crystal  space group  functional  result
testibiopalladite (PdSbTe)  -  r2SCAN  states at the Fermi level per eV per atom of its element (Pd 4d) 0.36; states at the Fermi level per eV per atom of its element (Sb 5s) 0.096; states at the Fermi level per eV per atom of its element (Sb 5p) 0.32; states at the Fermi level per eV per atom of its element (Te 5s) 0.036; states at the Fermi level per eV per atom of its element (Te 5p) 0.47
orthorhombic Mg₁₄GaSi  Amm2, #38  r2SCAN  states at the Fermi level per eV per atom of its element (Ga 4s) 0.068; states at the Fermi level per eV per atom of its element (Ga 4p) 0.37; states at the Fermi level per eV per atom of its element (Si 3p) 0.44
orthorhombic Ca₂Ir₂Cu  Immm, #71  r2SCAN  states at the Fermi level per eV per atom of its element (Ca 3d) 0.15; states at the Fermi level per eV per atom of its element (Ir 5d) 0.44; states at the Fermi level per eV per atom of its element (Cu 3d) 0.063
tetragonal Hf₂Ti₄In₂N  I4/mmm, #139  r2SCAN  states at the Fermi level per eV per atom of its element (Hf 5d) 0.64; states at the Fermi level per eV per atom of its element (Ti 3d) 1.15; states at the Fermi level per eV per atom of its element (In 5s) 0.012; states at the Fermi level per eV per atom of its element (In 5p) 0.14; states at the Fermi level per eV per atom of its element (N 2p) 0.094